Computed values

HSE06 predicts that a Ge–Ge defect pair (GeAl–GeAl) in w-AlN (-1 charge state, S = 1/2, symmetry close to Cs) (remark: this charge is never the stable one) has a combined contribution of all aluminum atoms to the net spin magnetisation of 0.13 electrons, a combined contribution of all germanium atoms to the net spin magnetisation of 0.38 electrons and a combined contribution of all nitrogen atoms to the net spin magnetisation of 0.49 electrons.
DD-PBE0 on HSE06 geometries gives a Mg–Cu defect pair (Mg$_{Al}$–Cu$_{i}$) in corundum (Al$_{2}$O$_{3}$) (-1 charge state, S = 1/2, symmetry close to C3) (remark: this charge is never the stable one) a combined contribution of all aluminum atoms to the net spin magnetisation of 0.33 electrons, a combined contribution of all copper atoms to the net spin magnetisation of 0.23 electrons, a combined contribution of all magnesium atoms to the net spin magnetisation of 0.00 electrons and a combined contribution of all oxygen atoms to the net spin magnetisation of 0.45 electrons.